Computed values

Si(111) with one H on each top Si atom, etch step (*Si)3SiH + HF(g) → (*Si)2SiHF + *SiH (HF breaking the Si-Si back bond), 1.15 nm² surface cell
functional: rev-vdW-DF2//r²SCAN+rVV10
remark: r2SCAN+rVV10 missed its lab check on barriers
intrinsic barrier from the adsorbed state: 1.76 eV
transition-state energy vs. reactants at infinite separation: 1.63 eV
reverse reaction barrier: 1.87 eV

amorphous SiO2 film surface with an areal OH density of 4.1/nm², reaction AsH3 → AsH2* + H* (with the H going to the surface's O, opening one of the surface's Si-O bonds), 1.45 nm² supercell
functional: r²SCAN+rVV10
remark: this method missed its lab check on barriers; one patch of a glass that a learned potential made; the slab has a lower form
transition-state energy relative to the adsorbed state: 2.23 eV
ETS − E(separated reactants): 1.81 eV

amorphous Si3N4 with 4.3×10¹⁴ cm⁻² NH2 and 4.3×10¹⁴ cm⁻² NH, reaction APTES → SiC9H23NO3* (in which the surface's N-Si bond parts; APTES = (3-aminopropyl)triethoxysilane), 1.16 nm² supercell
functional: rev-vdW-DF2//r²SCAN+rVV10
remark: r2SCAN+rVV10 missed its lab check on barriers; crowded by its periodic images; its edge-sharing tetrahedra may be unusually reactive; one patch of a glass that a learned potential made; the slab has a lower form
transition-state energy relative to the adsorbed state: 1.47 eV

H-terminated Si0.5Ge0.5(100)-(2×1) with one H per dimer atom, reaction Si-H* + SiH(NMe2)3 → Si-SiH(NMe2)2* + HNMe2 (ligand exchange on a hydrogen-ended surface), 1.22 nm² surface cell
functional: rev-vdW-DF2//r²SCAN+rVV10
remark: not checked against measurements; one random arrangement of the alloy
forward reaction barrier from the adsorbed state: 1.10 eV
saddle-point energy relative to the separated reactants: 0.55 eV
Ea,rev (from adsorbed products): 0.28 eV